Computed values

## Ge_Hf defect near the interface between amorphous HfO2 and the amorphous InGaZn4O7 beneath it, a-HfO2 side, 1.1 Å from interface 1, site with 5 O nearest neighbors
HSE06 results
remark: one site in one model
M_tot (spin) for charge state 0: 0.00 Bohr magnetons
nearest-neighbour distance of the Ge atom (Ge–O), q = 0: 1.744 angstrom
net atomic charge on the Ge atom from IAO population analysis, charge state 0: 1.55 e

## near-interface Si vacancy, HfO2/SiO2 on (110) Si, 0.8 Å into the Si from interface 1, the upper (110) face of Si against SiO2, at a site bonded to 1 O + 3 Si
HSE06 results
remark: one site in one model
M_tot (spin) for charge state +2: 0.00 Bohr magnetons
d_min(O-Si) across the vacancy, q = +2: 1.65 angstrom

## Si vacancy near the Si/Si0.75Ge0.25(001) interface, with the Si pseudomorphic, 2.0 Å deep on the Si side of interface 1, 4 Si bonds at the site
HSE06 results
remark: one site in one model
M_tot (spin) for charge state -2: 0.00 Bohr magnetons
minimum Si–Si distance across the vacancy (q = -2): 2.58 angstrom

## Zr_Al defect near the interface between amorphous ZrO2 and the amorphous Al2O3 beneath it, a-Al2O3 side, 1.0 Å from interface 1, site with 5 O nearest neighbors
HSE06 results
remark: one site in one model
M_tot (spin) for charge state -1: 0.00 Bohr magnetons
nearest-neighbour distance of the Zr atom (Zr–O), q = -1: 2.017 angstrom
net atomic charge on the Zr atom from IAO population analysis, charge state -1: 1.40 e

## one O2 molecule on freestanding h-BN monolayer with a 13-atom hole formed by removing the three rings about one B, its 9 dangling-bond rim atoms each capped by one H, at the vdW adsorption minimum
rev-vdW-DF2 on r²SCAN+rVV10 geometries results
net spin magnetisation: 2 Bohr magnetons

## Ga_Si substitutional defect near the amorphous SiO2–amorphous InGaZnO4 interface, model 2, a-SiO2 side, 5.7 Å from interface 1, site with 4 O nearest neighbors
HSE06 results
remark: one site in one model
M_tot (spin) for charge state -1: 0.00 Bohr magnetons
nearest-neighbour distance of the Ga atom (Ga–O), q = -1: 1.808 angstrom
net atomic charge on the Ga atom from IAO population analysis, charge state -1: 1.23 e

## interstitial N atom in the vicinity of the SiO2/Si3N4 interface, 1.3 Å deep in a-Si3N4 from interface 1, coordination 1 N + 1 Si (q = +1), 1 N + 2 Si (q = -1)
HSE06 results
remark: one site in one model
M_tot (spin) for charge state 0: 1 Bohr magnetons
minimum bond length at the N atom (N–N bond), charge state 0: 1.341 angstrom
net atomic charge on the N atom from IAO population analysis, charge state 0: -0.54 e
peak single-atom spin from Hirshfeld population analysis, on N, in the 0 charge state: 0.55 Bohr magnetons

## oxygen interstitial (O_i) in the vicinity of the SiO2–4H-SiC(11-20) interface, 1.7 Å past interface 1 into the amorphous SiO2, for q = 0 bound to 1 O + 1 Si, for q = -2 bound to 2 Si
HSE06 results
remark: one site in one model
M_tot (spin) for charge state 0: 0.00 Bohr magnetons
minimum bond length at the O atom (O–O bond), charge state 0: 1.451 angstrom
net atomic charge on the O atom from IAO population analysis, charge state 0: -0.50 e

## near-interface Ge vacancy in pseudomorphic Ge on Si(001), 8.0 Å deep on the Ge side of interface 1, 4 Ge bonds at the site
HSE06 results
remark: one site in one model
M_tot (spin) for charge state -2: 0.00 Bohr magnetons
minimum Ge–Ge distance across the vacancy (q = -2): 2.75 angstrom

## Zr-site Fe in free-standing 1T-ZrS2 single layer
HSE06 results
remark: such sites, shapes and spins missed their lab check
total spin moment, charge state +2: 4 Bohr magnetons
d(Fe–S) to the nearest neighbour at q = +2: 2.28 angstrom
net Bader charge of Fe in the +2 charge state: 1.31 e
total spin moment, charge state +1: 5 Bohr magnetons
d(Fe–S) to the nearest neighbour at q = +1: 2.27 angstrom
net Bader charge of Fe in the +1 charge state: 1.33 e

## O vacancy with extra N near the Si(001)/SiO2 interface, model 3, d_int = 0.4 Å (in a-SiO2, from interface #1)
HSE06 results
remark: one site in one model; the defect moves or rebonds away from this site
M_tot (spin) for charge state +1: 0.00 Bohr magnetons
nearest-neighbour distance of the N atom (N–Si), q = +1: 1.748 angstrom
net atomic charge on the N atom from IAO population analysis, charge state +1: -1.08 e

## carbon interstitial (C_i) in the vicinity of the Al2O3–4H-SiC(0001) interface, 2.8 Å into the amorphous Al2O3 from interface 1, the Si face, (0001), of 4H-SiC against Al2O3, bonded to 1 Al + 2 O at charge +2, bonded to 2 Al + 1 H + 1 O at charge -2
HSE06 results
remark: one site in one model; its rebonding leaves an atom further out short of a bond; the defect moves or rebonds away from this site
M_tot (spin) for charge state -2: 0.00 Bohr magnetons
nearest-neighbour distance of the C atom (C–H), q = -2: 1.107 angstrom
net atomic charge on the C atom from IAO population analysis, charge state -2: -0.65 e

## an O vacancy near the interface of orthorhombic Hf0.5Zr0.5O2(100) on amorphous Al2O3, 2.1 Å into the orthorhombic Hf0.5Zr0.5O2 from interface 1, at a site bonded to 2 Hf + 1 Zr
HSE06 results
remark: one site in one model
M_tot (spin) for charge state 0: 0.00 Bohr magnetons
d_min(Zr-Hf) across the vacancy, q = 0: 3.51 angstrom

## one H2 molecule on free-standing graphene with a trivacancy, dissociated, with chemical bonding to the sheet
rev-vdW-DF2 on r²SCAN+rVV10 geometries results
remark: bonds of the sheet break open; one such state, which may not be the lowest
net spin magnetisation: 1.76 Bohr magnetons

## an O vacancy near the interface of amorphous Al2O3 on SnO(001), 4.9 Å into the amorphous Al2O3 from interface 2, at a site bonded to 3 Al
HSE06+D3(BJ) results
remark: one site in one model
M_tot (spin) for charge state +1: 1 Bohr magnetons
minimum Al–Al distance across the vacancy (q = +1): 3.19 angstrom
peak single-atom spin from Hirshfeld population analysis, on Al, in the +1 charge state: 0.41 Bohr magnetons

## interstitial H near the interface of SiO2 on relaxed Si0.5Ge0.5(001), in Si0.5Ge0.5, 8.6 Å from interface 1, bonds to 2 Si in charge state +1, to 1 Si in charge state -1
HSE06 results
remark: one site in one model
M_tot (spin) for charge state -1: 0.00 Bohr magnetons
nearest-neighbour distance of the H atom (H–Si), q = -1: 1.610 angstrom
net atomic charge on the H atom from IAO population analysis, charge state -1: -0.21 e

## a Si vacancy near the interface of SiO2 on relaxed Si0.75Ge0.25(001), 1.2 Å into the Si0.75Ge0.25 from interface 1, at a site bonded to 1 Ge + 1 O + 2 Si
HSE06 results
remark: one site in one model; the carrier is trapped on other atoms nearby; its rebonding leaves an atom further out short of a bond
M_tot (spin) for charge state +1: 1 Bohr magnetons
d_min(Si-Ge) across the vacancy, q = +1: 2.60 angstrom
peak single-atom spin from Hirshfeld population analysis, on Ge, in the +1 charge state: 0.51 Bohr magnetons

## C on O's site with added H near the interface of amorphous Al2O3 on β-Ga2O3(-201), 0.8 Å from interface 1 on the β-Ga2O3 side
HSE06 results
remark: one site in one model; the passivant doesn't stay bonded at the defect
M_tot (spin) for charge state +2: 1 Bohr magnetons
peak single-atom spin from Hirshfeld population analysis, on C, in the +2 charge state: 0.48 Bohr magnetons

## V_O + 2 H near the a-HfO2/a-SiO2 interface, d_int = 5.5 Å (in a-HfO2, from interface #1)
HSE06 results
remark: one site in one model; the passivant doesn't stay bonded at the defect
M_tot (spin) for charge state +3: 1 Bohr magnetons
peak single-atom spin from Hirshfeld population analysis, on Hf, in the +3 charge state: 0.35 Bohr magnetons

## Hf_Mo defect near the amorphous HfO2/1L MoS2 interface, 3.0 Å from interface 2 on the monolayer MoS2 side, 6-fold S-coordinated site
HSE06+D3(BJ) results
remark: one site in one model; a broken-symmetry spin state
M_tot (spin) for charge state 0: 0.00 Bohr magnetons
nearest-neighbour distance of the Hf atom (Hf–S), q = 0: 2.476 angstrom
net atomic charge on the Hf atom from IAO population analysis, charge state 0: 0.42 e
peak single-atom spin from Hirshfeld population analysis, on Mo, in the 0 charge state: -0.24 Bohr magnetons

## interfacial N dangling bond backed by two Al and one Ga, with F added, in Si3N4 on the polar faces of Al0.25Ga0.75N, at a depth of 1.0 Å in Al0.25Ga0.75N, measured from interface 2 between its N face (000-1) and Si3N4
HSE06 results
remark: one site in one model; the passivant doesn't stay bonded at the defect; the defect moves or rebonds away from this site; its depth differs with its charge
M_tot (spin) for charge state -2: 0.00 Bohr magnetons
nearest-neighbour distance of the F atom (F–Al), q = -2: 1.873 angstrom
net atomic charge on the F atom from IAO population analysis, charge state -2: -0.54 e

## near-interface N vacancy in Si2N2O/Si(001), a-Si2N2O side, 4.3 Å from interface 1, site with 3 Si nearest neighbors
HSE06 results
remark: one site in one model
M_tot (spin) for charge state 0: 1 Bohr magnetons
minimum Si–Si distance across the vacancy (q = 0): 2.33 angstrom
peak single-atom spin from Hirshfeld population analysis, on Si, in the 0 charge state: 0.43 Bohr magnetons

## complex of hydrogen with germanium-site nitrogen close to where GeO2 meets (001)-oriented Ge, at a depth of 4.0 Å in the Ge from interface 1
HSE06 results
remark: one site in one model
M_tot (spin) for charge state -2: 0.00 Bohr magnetons

## an O vacancy with added NH near the interface of amorphous Al2O3 on amorphous SiO2, 1.2 Å into the amorphous Al2O3 from interface 1
HSE06 results
remark: one site in one model; the passivant doesn't stay bonded at the defect
M_tot (spin) for charge state +3: 1 Bohr magnetons
peak single-atom spin from Hirshfeld population analysis, on N, in the +3 charge state: 0.62 Bohr magnetons

## a Ga vacancy near the interface of pseudomorphic Al0.5Ga0.5N on GaN(0001), 4.2 Å into the GaN from interface 2, the N face, (000-1), of GaN against Al0.5Ga0.5N, at a site bonded to 4 N
HSE06 results
remark: one site in one model
M_tot (spin) for charge state 0: 3 Bohr magnetons
minimum N–N distance across the vacancy (q = 0): 3.44 angstrom
peak single-atom spin from Hirshfeld population analysis, on N, in the 0 charge state: 0.72 Bohr magnetons

## OH on Se's site in free-standing monolayer SnSe (puckered)
HSE06 results
remark: such sites, shapes and spins missed their lab check
total spin moment, charge state +1: 0.0 Bohr magnetons
total spin moment, charge state 0: 1 Bohr magnetons
total spin moment, charge state -1: 0.0 Bohr magnetons
total spin moment, charge state -2: 1 Bohr magnetons

## •Ge(Ge)_3 with added SH near the interface between HfO2 and Ge(001), in the germanium layer, 0.6 Å away from interface 2 with HfO2, bottom (001) face
HSE06 results
remark: one site in one model; the passivant also bonds to other atoms; its depth differs with its charge
M_tot (spin) for charge state 0: 0.00 Bohr magnetons

## an O vacancy near the interface of orthorhombic HfO2(100) on amorphous Al2O3, 0.1 Å into the amorphous Al2O3 from interface 2, at a site bonded to 2 Al + 2 Hf
HSE06 results
remark: one site in one model
M_tot (spin) for charge state 0: 0.00 Bohr magnetons
d_min(Al-Hf) across the vacancy, q = 0: 2.93 angstrom

## one B atom on free-standing monolayer 1H-MoS2 with O in place of one S of the upper face, where it lands from above
rev-vdW-DF2 on r²SCAN+rVV10 geometries results
remark: bonds of the sheet break open
net spin magnetisation: 1 Bohr magnetons

## Ga vacancy near the interface of SiO2 on the polar faces of GaN, interface 1: Ga-polar GaN(0001) against SiO2, site 0.6 Å into GaN with 3 N and 1 O neighbours
HSE06 results
remark: one site in one model
M_tot (spin) for charge state -3: 0.00 Bohr magnetons
d_min(O-N) across the vacancy, q = -3: 2.82 angstrom

## Sn_Ga defect near the interface between amorphous HfO2 and the amorphous InGa3Zn2O8 beneath it, a-InGa3Zn2O8 side, 2.6 Å from interface 1, site with 4 O nearest neighbors
HSE06 results
remark: one site in one model
M_tot (spin) for charge state +1: 0.00 Bohr magnetons
nearest-neighbour distance of the Sn atom (Sn–O), q = +1: 1.917 angstrom
net atomic charge on the Sn atom from IAO population analysis, charge state +1: 1.76 e

## interstitial H atom near the interface of an Al2O3 layer on Si(001), 0.8 Å deep in a-Al2O3 beyond interface no. 2 (lower Si(001) face), attached to 1 O at charge state +1, to 1 Si at charge state -1
HSE06 results
remark: one site in one model
M_tot (spin) for charge state +1: 0.00 Bohr magnetons
nearest-neighbour distance of the H atom (H–O), q = +1: 0.999 angstrom
net atomic charge on the H atom from IAO population analysis, charge state +1: 0.40 e